Simulation summary

MACE-MPA-0 (machine-learned potential) gives NaSTl (space group No. 156) a C44 of 1.84 GPa, a Poisson's ratio (Hill) of 0.360, a longitudinal sound velocity v_l (polycrystalline) of 2.047 km s⁻¹, an isotropic aggregate V_S of 0.957 km s⁻¹ and a θ_D^el of 104.8 K.

PBEsol+SOC gives Heusler Fe2MnSi (biaxial ε_∥ = +0.8%, (110) plane) a theoretical energy gap of 0.0 eV.

OFR2 gives CuNi2Ta (space group No. 47) (in the unit cell of TaPt2Cu) a theoretical energy gap of 0.0 eV.

DFT (PBEsol) gives KRb2S4W (space group No. 121) (remark: doubtful: the cell and its end members may not have kept one structure) an energy of mixing ΔE_mix (reference states: K3WS4 and Rb3WS4, both in space group I-43m) of 0.425 meV/atom.

HSE06 hybrid DFT predicts that AsN3Nb2Ta2 (space group No. 25) (biaxial ε_∥ = +1.6%, (001) plane) has a theoretical direct band gap of 0.617 eV, a strain-induced change in total energy of 11.91 meV/atom and a direction-averaged in-plane stress σ_ip (positive for tension) of 9.504 GPa.

RPA@r2SCAN predicts that CaH4KRb (space group No. 107) has an enthalpy of formation of -0.4 eV per atom.

optB88-vdW predicts that CaO4Rb2Th (space group No. 10) has an electron effective mass of 0.61 m0.

DFT (PBEsol) predicts that Br6TiTl2 (space group No. 12) (in the unit cell of Tl2ZrBr6) (remark: without LO-TO splitting) has an ω_max(Γ) of 245 1/cm.

HSE12s predicts that Rh2Ru4TaW (space group No. 123) has a N(E) within ~0.2 eV of E_F of 0.643 states/eV per atom.

PET-OMAD-S (machine-learned potential) predicts that Pd2SrZr (space group No. 123) (biaxial ε_∥ = -0.5%, (001) plane) has a lowest zone-center optical phonon frequency (negative if imaginary) of 68.13 1/cm.

PET-OMat-S (machine-learned potential) gives AuKTe2 (space group No. 127) (in the unit cell of KAuSe2) (remark: without LO-TO splitting) an ω_max(Γ) of 184 1/cm.

r2SCAN meta-GGA predicts that Mo3S4Te4Ti (space group No. 156) (+0.5% strain applied along the [11-20] axis) has a N(E) within ~0.4 eV of E_F of 0.320 states/eV per atom.

DFT (PBEsol) predicts that Al2NP (space group No. 26) (remark: doubtful) has an ε_s of 12.

HISS predicts that Cu2HgSSe2SnTe (space group No. 8) (remark: doubtful) has a theoretical energy gap of 0.9 eV.

r2SCAN meta-GGA predicts that GaNiPd2 (space group No. 123) has a longitudinal sound velocity v_l (polycrystalline) of 5.041 km s⁻¹, an isotropic aggregate V_S of 2.471 km s⁻¹ and a θ_D^el of 346.7 K.

r2SCAN meta-GGA gives AlInSe2 (space group No. 2) an orientationally averaged effective hole mass (harmonic average) of 0.390 m0, a G_Hill of 9.96 GPa, an aggregate Young's modulus Y (VRH) of 25.01 GPa, a Poisson's ratio (Hill) of 0.255, a longitudinal sound velocity v_l (polycrystalline) of 2.616 km s⁻¹ and an isotropic aggregate V_S of 1.500 km s⁻¹.